With r²SCAN+rVV10, we obtain for the reaction Si-CH3 + HCl → Si-Cl + CH4 of one molecule with one Si-CH3 bond in hydrogenated amorphous silicon carbonitride (SiCN:H) with 39% H (modelled as Si36N22C28H54) (at one 1.87 Å bond picked for a low transition state and for a low product, with the attacked Si bonded to 2 N and 2 C, and the leaving C to 3 H and 1 Si at angles of 110°, 111° and 113° to the bond, with the molecule beside it, before it reacts) (remark: the glass is a bond-switching model) a distance from the attacked Si to the leaving C of 1.89 Å, a distance from the attacked Si to the molecule's Cl of 3.90 Å, a distance from the molecule's Cl to the transferred H of 1.29 Å and a distance from the leaving C to the transferred H of 2.03 Å.
With HSE06 on r²SCAN+rVV10 geometries, we obtain for polar orthorhombic (Pca21) ZrO2 with Sn on 3.12% of the cation sites and uncompensated vacancies on 1.56% of the O sites (stress-free, one quasi-random Zr31SnO63 cell, uniform polarization reversal with the polar and spacer layers swapping roles) (remark: not checked against measurements) a switching barrier of 44.9 meV per formula unit.
Calculations on the reaction SiH3N(CH3)2* → N(CH3)2* + SiH3* on Si-terminated CoSi2(111) with optB88-vdW//rev-vdW-DF2 (remark: not checked against measurements) yield a reaction energy (each species adsorbed separately) of -0.43 eV.
With harmonic transition-state theory on RPBE//rev-vdW-DF2, we obtain for the bond scission of adsorbed CH3CH(CH3)CH2CH(CH3)CH3 that gives CH3CH(CH3)CH2C(CH3)CH3* and H* on ruthenium (10-15) (remark: the reactant is unbound in this method, so this means little) a log10 of the forward rate constant in s⁻¹ (200 °C) of 5.0, a log10 of the forward rate constant in s⁻¹ (300 °C) of 6.4 and a log10 of the forward rate constant in s⁻¹ (400 °C) of 7.3.
With B3LYP-D4/C-PCM, we obtain for the second intermediate in the aqueous cleavage of the Ge-Si bond of Ge(SiH3)(OH)2-SiH3 (a cluster model of SiGe) by F⁻ (3 further explicit waters, etchant at 1 mol/L, associative path; at this point: with the bond broken and a new group on the center) a Ge-Si distance (bond to the leaving group) of 4.103 Å, a Ge-F distance (new bond) of 1.821 Å and an angle between the new bond and the bond to the leaving group of 108 degrees.
Calculations on t-phase (P42/nmc) Hf0.5Zr0.5O2 with La and Ga dopants on 6.25% and 6.25% of the cation sites and compensating vacancies on 3.12% of the O sublattice (zero external stress, random alloy modelled by one Hf14Zr14La2Ga2O62 SQS) with HSE06 (remark: the same calculation in r2SCAN+rVV10 missed its lab check; the tetragonal cell is distorted, and is tetragonal only on average; the cell is held, and may deform if free) yield a mean static permittivity (at fixed strain) of 32.1, a lowest principal static permittivity (at fixed strain) of 25.4, a middle principal static permittivity (at fixed strain) of 32.3 and a highest principal static permittivity (at fixed strain) of 38.8.
Calculations on Cu on Ti's site in Ti2AlC [P63/mmc] with PBEsol on r²SCAN geometries (remark: not checked against measurements) yield a solution energy (against bulk Cu and bulk Ti) of 3.29 eV.
Calculations on Si in place of one Rh atom 3.3 Å below the Si-terminated MnP-type RhSi(011) surface (axis convention b < a < c) with BEEF-vdW on rescaled rev-vdW-DF2 geometries (remark: the same calculation in rev-vdW-DF2 missed its lab check on pure metals; a whole plane shifted sideways, so it may depend on the slab's size) yield a substitution energy (Si taken from solid Si, Rh returned to solid Rh) of 2.49 eV.
With PBEsol on rescaled r²SCAN geometries, we obtain for a free-standing 1.77 nm thick (110) film of Cu [Fm-3m] (14 atomic layers, 300 K, current along [001]) (remark: not checked against measurements) a ballistic conductance per width (Fermi level shifted by -0.2 eV) of 21.5 G₀/nm, a ballistic conductance per width (Fermi level shifted by -0.1 eV) of 21.7 G₀/nm, a ballistic conductance per width (Fermi level shifted by +0.1 eV) of 22.8 G₀/nm and a ballistic conductance per width (Fermi level shifted by +0.2 eV) of 22.9 G₀/nm.
Calculations on wz-AlN with Si and compensating vacancies on 6.25% and 2.08% of the cation lattice sites, respectively ((0001) film, ε_xx = ε_yy = -2%, single SQS cell (Al44Si3N48)) with LDA (remark: not checked against measurements) yield a static permittivity perpendicular to c (at fixed strain) of 7.99 and a static permittivity along c (at fixed strain) of 9.36.
With PBE0-D3(BJ), we obtain for the gas-phase reaction AsMe3 + HF → AsMe2F + CH4 a reaction enthalpy at 298 K of -50.0 kJ/mol and a reaction entropy at 298 K and 1 bar of 9 J/(mol K).
With scalar-relativistic MP2, we obtain for a two-atom system of uncharged Mo and W in free space (lowest-energy spin-unrestricted solution found) (remark: less sure, as one determinant describes the pair poorly; unlike r2SCAN's) a net number of unpaired spins (1.5 Å apart) of 2 and a net number of unpaired spins (2 Å apart) of 2.
Calculations on the reaction SiN(C(CH3)(NCH(CH3)2))(CH(CH3)2)* → iPr-amd* + Si* on Co(0001) (iPr-amd: N,N'-diisopropylacetamidinate) with r²SCAN+rVV10//rev-vdW-DF2 (remark: the same calculation in rev-vdW-DF2 missed its lab check; its magnetic state may differ from rev-vdW-DF2's; the barrier may be far too high, as the path may not begin at the reactant's lowest pose) yield an activation barrier from the adsorbed reactant of 0.82 eV.
Calculations on one Y atom on free-standing monolayer 1T-HfSe2 with one Se vacancy in the upper face (where it lands from above) with r²SCAN+rVV10 (remark: this method missed its lab check) yield a height above the sheet's mid-plane of 2.46 Å.
Calculations on thermal AB-cycle ALD of MoSi2 (A = MoF6, B = SiH3N(CH3)2) on Si-terminated tetragonal MoSi2(112) (doses: 10 Pa for 2 s then 100 Pa for 10 s, with 5 s purges) with a mean-field microkinetic model on optB88-vdW//rev-vdW-DF2 (worse than guessing on published processes) (remark: this model missed its lab check; some by-products' volatility is assumed; saturation is unsure, as dense layers rebuild the surface; no growth of MoSi2; that may be false, as this functional puts deposition too far uphill; not yet steady) yield a net Mo growth per cycle (100 °C) of 0.00 atoms/nm² and a net Si growth per cycle (100 °C) of 0.00 atoms/nm².
Calculations on a substitutional In atom (InSi) in diamond cubic Si [#227] (charge 0, spin 1/2, about Cs symmetry, nucleus: Si with 4 Si at 2.34 to 2.36 Å, 6.16 Å from the atom with the most spin) with PBEsol on HSE06 geometries (remark: the cell is far too small for this state; the isotropic part lacks core polarization) yield an isotropic ²⁹Si hyperfine coupling a of -1.81 MHz and an axial ²⁹Si hyperfine coupling b (A∥ = a + 2b) of -2.32 MHz.
Calculations on the complex formed by the Li interstitial and a substitutional C impurity at the O site (Li_i–C_O) in alpha-quartz SiO2 (defect charge -1, C1 point symmetry) with r2SCAN yield a mean distance from C to 3 Si neighbours (for the defect's C) of 1.761 Å and a net spin moment of 0 μB.
Calculations on an O atom (bonded to 3 In; 2.33 Å from the defect) at interstitial H (charge +1; as a hydroxyl; nearest metals In at 2.4 Å, Ga at 2.7 Å, In at 2.7 Å, In at 2.8 Å and In at 2.9 Å) in a-InGaO (In:Ga = 3:1) with LAK on r²SCAN geometries (remark: such values missed their lab check; a learned potential made the glass) yield a quadrupole coupling C_Q of ¹⁷O of 4.17 MHz.
With r²SCAN+rVV10, we obtain for an interstitial O at the 180° domain wall on (010) in polar orthorhombic (Pca21) HfO2 (with the tetragonal pattern kept and the polar layers in register, charge -2, defect at (0, 0, 0.5) of the non-polar parent's cell, one defect per 53 Å² of wall) (remark: not checked against measurements; the defect partly reverses its neighbours; the defect changes its form as the wall passes; a layer can be half reversed, so the wall's places are only nominal; the extra O can hold its layer partly reversed; the wall slides freely from some places; uncorrected for its images' field, which can attract the wall) a binding energy to the wall (positive if they attract) of 0.073 eV.
With r²SCAN+rVV10, we obtain for the reaction Cl* + H* → HCl(g) (recombinative desorption) at an adatom and the nearest rest atom (N-H and Al-Cl) on otherwise hydrogen-terminated AlN(0001) 2×2 surface with nitrogen adatoms (in-plane supercell area 1.00 nm²) a zero-point correction to the reaction energy (to the separated products) of -0.15 eV.
With r2SCAN, we obtain for an O atom (bonded to 3 In and 1 Zn; 3.17 Å from the defect) at an O vacancy (charge 0; the missing O was bonded to 2 In and 1 Ga; nearest metals In at 1.7 Å, In at 2.3 Å, Ga at 2.4 Å, Ga at 3.1 Å and Zn at 3.5 Å) in amorphous In-Ga-Zn oxide (In:Ga:Zn = 3:1:2) (remark: not checked against measurements; a learned potential made the glass; it may ionize in a larger cell; with the core hole its sign may differ) an initial-state O 1s binding-energy shift (relative to its element's mean in the defect-free film) of -0.10 eV and an initial-state O 1s binding-energy shift (relative to the same atom without the defect) of -0.19 eV.
With ωB97M(2)//PBE0-D3(BJ), we obtain for the gas-phase reaction BH2(NHtBu) → BH2 + NHtBu (remark: not checked against measurements) a bond dissociation enthalpy at 298 K of 578.0 kJ/mol.
Calculations on a Ga atom (bonded to 4 O at 1.82 to 1.91 Å) (the lower in coupling of 2 such) in a-InGaZnO (In:Ga:Zn = 1:1:2) (melt-quench model no. 1, without defects) with r²SCAN with semicore states (remark: such values missed their lab check; a learned potential made the glass) yield a quadrupole coupling C_Q of ⁷¹Ga of -17.5 MHz.
Calculations on Ge-site-doped SiGe (F-43m) with 8.7×10²⁰ Ga atoms per cm³ (3.7% of that sublattice) (ordered alloy supercell, periodic charge-neutral doping, pristine r2SCAN lattice constants, SOC not included) with LAK on r²SCAN geometries (remark: the same calculation in HSE06 missed its lab check) yield a calculated change in the band gap on doping (between the host-like band edges) of -0.069 eV.
Calculations on the aqueous reaction HF + Si(OH)3(OSiF2(OH)) → SiF3(OH) + Si(OH)4 (undissociated molecules at 1 mol/L in pure water, no explicit solvent) with ωB97M-V/C-PCM//B3LYP-D4 (remark: checked against only a few measurements) yield a Gibbs energy of reaction at 25 °C of -18.9 kJ/mol.
With ωB97X-D3(BJ), we obtain for gaseous MnO3⁻ (singlet, anion of: manganese trioxide) a harmonic wavenumber (mode 1 of 6 in ascending order) of 197 cm-1, a harmonic wavenumber (mode 2 of 6 in ascending order) of 359 cm-1, a harmonic wavenumber (mode 3 of 6 in ascending order) of 360 cm-1, a harmonic wavenumber (mode 4 of 6 in ascending order) of 981 cm-1, a harmonic wavenumber (mode 5 of 6 in ascending order) of 1034 cm-1 and a harmonic wavenumber (mode 6 of 6 in ascending order) of 1038 cm-1.
Calculations on Ru in place of one Ti atom 4.7 Å below the Si-terminated C54-TiSi2(111) surface (axes a < b < c) with r²SCAN+rVV10 on rescaled rev-vdW-DF2 geometries (remark: the same calculation in rev-vdW-DF2 missed its lab check on pure metals; the clean surface is partly reconstructed) yield a substitution energy (Ru taken from solid Ru, Ti returned to solid Ti) of 0.71 eV.
Calculations on an unsupported 8-cation-layer (011) slab cleaved from ferroelectric o-Hf0.5Zr0.5O2 (Pca21) (c-axis polarization, alternating hafnium and zirconium planes, uptake of 3 H2O per face, negative face gaining 1 H⁺ from the positive face, both per 37 Å² cell) with r²SCAN on r²SCAN+rVV10 geometries (remark: not checked against measurements) yield a surface energy (mean of both faces, relative to the crystal and free H2O at 0 K) of -0.13 J/m2, an energy relative to the bulk monoclinic (P21/c) phase and free H2O at 0 K of 16.9 meV per cation and an energy of the crystal that it was cut from relative to the bulk monoclinic (P21/c) phase of 54.6 meV per cation.
With PBE0-D3(BJ), we obtain for the gas-phase reaction ZrCl4 → ZrCl3 + Cl a Zr-Cl distance to the leaving ligand in the reactant of 2.316 Å, a total Wiberg-Mayer bond order to the leaving ligand of 1.06, a relaxed force constant of the bond that breaks of 249 N/m, a Bader charge on the leaving ligand in the reactant of -0.59 e and an electronic dissociation energy to unrelaxed fragments of 502 kJ/mol.
Calculations on the gas-phase dissociation CoCp(NH3) → CoCp + NH3 with r²SCAN-D4//ωB97X-D3(BJ) (remark: not checked against measurements) yield a bond dissociation energy at 0 K of 1.48 eV.
With B2GP-PLYP-D3(BJ)//ωB97X-D3(BJ), we obtain for the gas-phase ion-pair formation e⁻ + n-C6H14 → nPr⁺ (rearranged) + nPr⁻ + e⁻ (parent molecule: hexane) (remark: not checked against measurements) a thermochemical threshold energy at 0 K of 10.95 eV.
Calculations on an antiparallel bilayer of GaSe-type AlS on H-MoTe2 in AbA CbbC stacking (registry given bottom first, anions in caps, strained to a shared lattice constant a) with r²SCAN+rVV10 (remark: not checked against measurements) yield an energy relative to AbA BaaB stacking of 13.50 meV per unit cell, an interlayer spacing between the facing atomic planes of 3.516 Å, an electrostatic potential step (vacuum above minus below) of 100.3 mV, an interlayer shear mode of rigid layers of 13.7 cm-1, an interlayer breathing mode of rigid layers of 30.0 cm-1 and an electron transfer from the lower layer to the upper of -2.12 ×10¹² cm⁻².